Q: What does HSE give for SnSrS$_3$ in C2/m, #12?
A: The lowest optical phonon at the zone centre (negative if imaginary) is -56.37 cm⁻¹.

Q: What does HSE06+D3 give for YOI in Pmmn, #59?
A: The lowest optical phonon at the zone centre (negative if imaginary) is 16.56 cm⁻¹.

Q: What does r²SCAN give for Au$_2$ScCdSi$_2$ in P$\bar{6}$m2, #187?
A: The lowest optical phonon at the zone centre (negative if imaginary) is 77.83 cm⁻¹.

Q: What does GGA-PBEsol give for chalcopyrite CdSiAs2 in I-42d?
A: The lowest optical phonon at the zone centre (negative if imaginary) is 44.89 cm⁻¹, the mean lattice thermal conductivity at 300 K is 6.855 W/(m K), the lattice thermal conductivity across the c axis at 300 K is 7.145 W/(m K), the lattice thermal conductivity along the c axis at 300 K is 6.276 W/(m K) and the mean lattice thermal conductivity at 300 K with a single isotope of each element is 6.958 W/(m K).